Computed values

| formula | symmetry | theory | result | measured |
|---|---|---|---|---|
| AgNO$_3$ (silver(I) nitrate) | R3m | HSE06 | electronic dielectric constant 3.05; refractive index 1.74; Δn 0.300; sub-gap reflectivity R 0.074; electronic polarisability 5.91 Å³ per formula unit | AgNO3 (Pbca): refractive index = 1.74 (at 589 nm) |
| LiNbO$_6$Sr$_3$ | R$\bar{3}$c | r2SCAN | electronic dielectric constant 3.83; ionic dielectric constant ε$_{ion}$ 20.8; refractive index 1.96; Δn 0.023; sub-gap reflectivity R 0.105; electronic polarisability 18.0 Å³ per formula unit | - |
| AsAu$_3$S$_3$ | R3c | HSE06 | electronic dielectric constant 7.77; refractive index 2.79; Δn 0.068; sub-gap reflectivity R 0.223; electronic polarisability 25.7 Å³ per formula unit | - |
| β-BaO$_7$Si$_2$V | - | r2SCAN+U and HSE06 | electronic dielectric constant 3.04; ionic dielectric constant ε$_{ion}$ 7.80; refractive index 1.74; Δn 0.017; sub-gap reflectivity R 0.073; electronic polarisability 13.8 Å³ per formula unit | BaO7Si2V (suzukiite): refractive index = 1.739 (at 589 nm, single value) |
| triplite-type Co2(PO4)F | C2/c | HSE06 | electronic dielectric constant 2.98; refractive index 1.73; Δn 0.020; sub-gap reflectivity R 0.071; electronic polarisability 8.47 Å³ per formula unit | - |
| K$_2$TiF$_6$ (potassium fluorotitanate) | P6$_3$mc | HSE06 | electronic dielectric constant 2.12; refractive index 1.46; Δn 0.014; sub-gap reflectivity R 0.035; electronic polarisability 8.70 Å³ per formula unit | K2TiF6 (P-3m1): refractive index = 1.475 (at 589 nm) |
| Ge$_2$HfO$_8$Zr | I$\bar{4}$m2 | HSE06 | electronic dielectric constant 3.86; refractive index 1.96; Δn 0.097; sub-gap reflectivity R 0.106; electronic polarisability 16.3 Å³ per formula unit | - |
| DyK$_3$O$_8$V$_2$ | P$\bar{3}$m1 | HSE06 | electronic dielectric constant 3.04; refractive index 1.74; Δn 0.001; sub-gap reflectivity R 0.073; electronic polarisability 22.0 Å³ per formula unit | - |
| CsBiF$_6$ (cesium hexafluorobismuthate) | R$\bar{3}$ | r2SCAN | electronic dielectric constant 2.22; ionic dielectric constant ε$_{ion}$ 2.89; refractive index 1.49; Δn 0.013; sub-gap reflectivity R 0.039; electronic polarisability 10.4 Å³ per formula unit | - |
| InAlO3 | P63/mmc | r2SCAN | electronic dielectric constant 3.63; ionic dielectric constant ε$_{ion}$ 6.25; refractive index 1.90; Δn 0.064; sub-gap reflectivity R 0.097; electronic polarisability 6.06 Å³ per formula unit | - |
| AgZnCrF6 | P-31c | HSE06 | electronic dielectric constant 2.36; refractive index 1.54; Δn 0.045; sub-gap reflectivity R 0.045; electronic polarisability 9.19 Å³ per formula unit | - |
| SbO(SO4) | P-1 | r2SCAN | electronic dielectric constant 3.85; ionic dielectric constant ε$_{ion}$ 17.3; refractive index 1.96; Δn 0.464; sub-gap reflectivity R 0.105; electronic polarisability 11.2 Å³ per formula unit | - |